Compound & Space group & System & measured & Functional & Remark & Result \\
\hline
Cl$_6$Ge$_2$Pb & No. 12 & ε_[100] = -1%, uniaxial & - & optB88-vdW & - & calculated smallest valence-to-conduction band gap at the same k-point 2.639 eV \\
CaH$_4$K$_2$ & No. 139 & - & - & DD-PBE0 & - & calculated bandgap energy 5.95 eV \\
silica & No. 182 & ε_[11$\bar{2}$0] = -1.6%, uniaxial & unstrained SiO2 (quartz, P3121): refractive index = 1.55 (rounded); unstrained SiO2 (α-quartz, P3121): exciton binding energy = 0.6 eV (single crystal, approximate, absorption edge minus first exciton peak) & HSE06+BSE & - & ground-state direct-exciton binding energy 1.385 eV; reflectance at 589 nm 4.400 %; real refractive index (589 nm) 1.531 \\
Cl$_6$KNaTh & No. 8 & - & - & MGGAC & - & hole eff. mass (directional harmonic avg.) 4.180 m_e \\
Sr3VN3 & Cmcm & - & - & DFT (r2SCAN) & - & CBM effective mass 0.97 m_e \\
Co$_2$In$_3$Ni & No. 139 & ordered I4/mmm structure with 67% unlike-atom pairs & - & MS1 & - & magnetic moment 0.40 μB/atom \\
TlVN2 & Fd-3m & - & - & hybrid DFT (HSE06) & without LO-TO splitting & ω$_{max}$(Γ) 1125 cm^-1 \\
Br$_2$Cl$_4$Cs$_2$Te & No. 139 & - & - & hybrid DFT (HSE06) & - & E$_{form}$ -1.32 eV per atom \\
CoNi$_3$Si$_4$ & No. 146 & (11$\bar{2}$0)-plane biaxial strain: +3%, cell clamped out of plane & - & hybrid DFT (HSE06) & - & DOS within ~0.2 eV of E$_F$ 0.181 states/eV per atom \\
Co$_3$Ni & No. 187 & -0.5% (0001) biaxial strain & - & MEAM (force field) & - & atomic volume 11.0 Å³ per atom \\
CuF$_6$Rb & No. 148 & - & - & DFT-PBEsol & - & atomic volume 14.7 Å³ per atom \\
ordered Hf$_3$Al$_{0.5}$Ga$_{0.5}$N & No. 38 & ε_[001] = +0.8%, uniaxial & - & PET-OMat-S (machine-learned potential) & - & atomic volume 16.7 Å³ per atom \\